Compound  System  Theory  Remark  Gibbs energy of the product complex relative to the separated reactants (25 °C) [kJ/mol]
aqueous-phase F⁻ attack that cleaves the Si–N bond of the SiN_x model cluster Si(NH₂)₃-NHSiH₃  3 further explicit waters, etchant at 1 mol/L, associative path  DLPNO-CCSD(T)/CBS//B3LYP-D4 plus ωB97M-V/SMD solvation  this method missed its lab check  13.0
Si-O acid hydrolysis of Si(OH)F₂-OH by H₃O⁺(aq)  3 further explicit waters, etchant at 1 mol/L, associative path  PBE0-D3(BJ)/SMD//B3LYP-D4  this method missed its lab check; probably too high, as the hydronium must stay beside the bond  24.6
aqueous cleavage of the Al-O bond of Al(OH)2(H2O)-OSi(OH)3 (a cluster model of a silicate of Al) by acetic acid  3 further explicit waters, etchant at 1 mol/L, a path on which the metal first binds the new group  ωB97M-V/SMD//B3LYP-D4  this method missed its lab check; includes the metal's uptake of water; the metal may hold too few waters; forms with a further bridge, which can be much lower, were left out  4.4
the aqueous cleavage of the Si-N bond of Si(NH2)2F-NHSiH3 (a cluster model of silicon nitride) by HF  6 further explicit waters, etchant at 1 mol/L, associative path  ωB97M-V/C-PCM//B3LYP-D4  this method missed its lab check  -90.0